{"compound": "Cu₂ZnGeTe₂S₂", "space_group": "C2", "method": "r2SCAN+rVV10", "computed Kane energy at the minimum direct band gap [eV]": 2.25}
{"compound": "CuZn₂AlS₄", "space_group": "I4̄", "method": "r2SCAN+rVV10", "computed Kane energy at the minimum direct band gap [eV]": 3.02}
{"compound": "Cu₂VO₃(AsO₄)", "space_group": "Cm", "method": "r2SCAN+U", "computed Kane energy at the minimum direct band gap [eV]": 0.05, "computed absorption onset offset E_onset − Eg [eV]": 0.19, "birefringence at a wavelength of 589 nm": 0.195, "589 nm refractive index": 2.37}
{"compound": "orthorhombic lutetium molybdate", "method": "r2SCAN", "computed Kane energy at the minimum direct band gap [eV]": 0.19}
{"compound": "stannite CuZn₂GaSe₄", "space_group": "I4̄2m", "system": "gap: HSE06, wavelength: 589, thickness: 500", "method": "r2SCAN", "computed Kane energy at the minimum direct band gap [eV]": 2.46}
{"compound": "disodium tellurite", "space_group": "P2₁/c", "system": "gap: HSE06, wavelength: 589, thickness: 500", "method": "r2SCAN", "computed Kane energy at the minimum direct band gap [eV]": 0.24}
{"compound": "ScSb₃Te₆", "space_group": "R3̄m", "method": "r2SCAN", "computed Kane energy at the minimum direct band gap [eV]": 0.24}
{"compound": "orthorhombic cadmium titanium oxide", "space_group": "Pnma", "system": "gap: HSE06, wavelength: 589, thickness: 500", "method": "r2SCAN", "computed Kane energy at the minimum direct band gap [eV]": 0.00}